Simulation summary

Br on O's site in bixbyite In2O3 (Ia-3) (charge +2, spin 1/2, about C1 symmetry) was studied in DD-PBE0 on HSE06 geometries, where its total spin population on the Br atoms equals 0.22 electrons, its total spin population on the In atoms equals -0.01 electrons and its total spin population on the O atoms equals 0.79 electrons.
Within PBEsol on HSE06 geometries, Br<sub>O</sub> in monoclinic HfO<sub>2</sub> (P2<sub>1</sub>/c, #14) (S = 1/2 center of charge 0 and roughly C1 symmetry, on the O site coordinated by 3 Hf at 2.08 Å on average) is found to have a total spin population on the Br atoms of 0.01 electrons, a total spin population on the Hf atoms of 0.65 electrons and a total spin population on the O atoms of 0.34 electrons.